First-principles data

According to HSE, GdAg8Ga7O8S8 (P1, no. 1) has a calculated electronic band gap of 1.46 eV.

At the r2SCAN+rVV10 level, VS3 (P21/m, no. 11) shows a ΔH_f of -0.79 eV/atom.

At the HSE level, CsSiF5 (R3m) shows a calculated minimum direct band gap of 7.89 eV.

At the r²SCAN level, ZrNbFe3Rh (R3m, no. 160) shows a largest atom-resolved magnetic moment of 2.68 Bohr magnetons, a μ_0M of 0.00 T, a magnitude of the spin polarization at the Fermi level of 0.00 % and an E(lowest non-FM order) − E(FM) of -52 meV per magnetic atom.

According to r2SCAN+U, CuAl2O4 (P4122) has a largest atom-resolved magnetic moment of 0.72 Bohr magnetons, a μ_0M of 0.00 T and an E(lowest non-FM order) − E(FM) of -14 meV per magnetic atom.

According to r²SCAN, the ScFeCo (121) surface (Imma, no. 74) has a surface formation energy of 2.15 J/m².

According to r²SCAN, the RuH (100) surface (Fm-3m, no. 225) (remark: on (100), next to Ru) has an adsorption energy ΔE_ads of H2 dissociated into neighboring fragments, calculated with r2SCAN of -1.85 eV.

At the r2SCAN+rVV10 level, the Cs4(NH2)2S (201) surface (P4/mbm, no. 127) shows an ionization potential of 2.17 eV.

According to r²SCAN, Na3LuF6 (Ia-3) has a density ρ of 4.08 g/cm3, an energy relative to competing phases of 34 meV per atom and a crystal binding energy relative to isolated atoms of 4.80 eV/atom.

At the HSE level, CsBa3O(N3)2F3 (C2/m, no. 12) shows a calculated electronic band gap of 4.03 eV.

According to r2SCAN+rVV10, the PbHgS2 (10-17) surface (R-3m, no. 166) has a surface formation energy of 0.40 J/m².

At the r2SCAN+rVV10 level, LiRa2PO2N2 (Cmc21, no. 36) shows a ΔH_f of -1.87 eV/atom.